Computed values

1. InGaZnO4 (space group P2/m), vacancy of O next to a vacancy of O, with its cations ordered, on the O site with 1 Ga + 3 In neighbours at a mean 2.15 Å and the O site with 1 Ga + 3 In neighbours at a mean 2.15 Å, net spin 1 μB at charge +3 and 0 μB at charge +2: HSE06 + one-dimensional multiphonon theory (remark: one charge is never the lowest (negative U); other routes probably dominate; the repulsion is overstated; depends on where the coupling is taken; such values missed their lab check badly, and real capture can be far faster) direct multiphonon hole capture cross-section at 300 K, charge state +2 4e-23 cm², direct multiphonon hole capture cross-section at 450 K, charge state +2 3.8e-22 cm², direct multiphonon rate coefficient for hole capture at T = 300 K into the defect with initial charge q = +2 3.2e-16 cm³/s, E$_{a}$(σ$_{p}$) near 300 K, q = +2 before capture 0.16 eV